Computed values

Task: estimate the Boltzmann equation in r²SCAN result for Ba3Cr2Se6 (R-3c) (remark: without scattering by spins).
Answer: κph anisotropy (most conductive over least conductive direction) at room temperature in r2SCAN 1.33, r2SCAN phonon thermal conductivity κph in the direction of poorest heat conduction at room temperature 1.13 W/m-K and average lattice thermal conductivity at room temperature from the Boltzmann transport equation with r2SCAN 1.26 W/m-K

Q: What does Boltzmann equation in r²SCAN give for rhombohedral Mg₃IrO₆ (R3̄, rhombohedral) (remark: without scattering by spins)?
A: The κph anisotropy (most conductive over least conductive direction) at room temperature in r2SCAN is 1.09, the r2SCAN phonon thermal conductivity κph in the direction of poorest heat conduction at room temperature is 5.12 W/m-K and the average lattice thermal conductivity at room temperature from the Boltzmann transport equation with r2SCAN is 5.43 W/m-K.

Task: estimate the Boltzmann equation in r²SCAN result for orthorhombic Ti₄InAlN₂ (Pmma, orthorhombic) (remark: without scattering by electrons; metallic, and in good metals electrons carry most of the heat; the lattice part leaves out scattering by electrons, so may be too high).
Answer: κph anisotropy (most conductive over least conductive direction) at room temperature in r2SCAN 2.47, r2SCAN phonon thermal conductivity κph in the direction of poorest heat conduction at room temperature 7.44 W/m-K and average lattice thermal conductivity at room temperature from the Boltzmann transport equation with r2SCAN 11.77 W/m-K

Task: estimate the Boltzmann equation in r²SCAN result for tetragonal KGdS₄ (P4/nbm, tetragonal) (remark: without scattering by spins).
Answer: κph anisotropy (most conductive over least conductive direction) at room temperature in r2SCAN 2.71, r2SCAN phonon thermal conductivity κph in the direction of poorest heat conduction at room temperature 1.61 W/m-K and average lattice thermal conductivity at room temperature from the Boltzmann transport equation with r2SCAN 3.44 W/m-K

Q: What does Boltzmann equation in r²SCAN give for KGd2AgS4 (Cmcm) (remark: without scattering by spins)?
A: The κph anisotropy (most conductive over least conductive direction) at room temperature in r2SCAN is 1.72, the r2SCAN phonon thermal conductivity κph in the direction of poorest heat conduction at room temperature is 1.47 W/m-K and the average lattice thermal conductivity at room temperature from the Boltzmann transport equation with r2SCAN is 1.84 W/m-K.

Q: What does Boltzmann equation in r²SCAN give for tetragonal EuIr₄In₂Ge₄ (I4̄2m, tetragonal) (remark: without scattering by electrons or spins)?
A: The κph anisotropy (most conductive over least conductive direction) at room temperature in r2SCAN is 1.04, the r2SCAN phonon thermal conductivity κph in the direction of poorest heat conduction at room temperature is 3.47 W/m-K and the average lattice thermal conductivity at room temperature from the Boltzmann transport equation with r2SCAN is 3.51 W/m-K.

Q: What does Boltzmann equation in r²SCAN give for Na4IrO4 (I4/m) (remark: without scattering by spins)?
A: The κph anisotropy (most conductive over least conductive direction) at room temperature in r2SCAN is 1.16, the r2SCAN phonon thermal conductivity κph in the direction of poorest heat conduction at room temperature is 4.16 W/m-K and the average lattice thermal conductivity at room temperature from the Boltzmann transport equation with r2SCAN is 4.60 W/m-K.

Q: What does Boltzmann equation in r²SCAN give for tetragonal MnIrO₄ (I4₁md, tetragonal) (remark: without scattering by spins)?
A: The κph anisotropy (most conductive over least conductive direction) at room temperature in r2SCAN is 1.22, the r2SCAN phonon thermal conductivity κph in the direction of poorest heat conduction at room temperature is 43.79 W/m-K and the average lattice thermal conductivity at room temperature from the Boltzmann transport equation with r2SCAN is 47.00 W/m-K.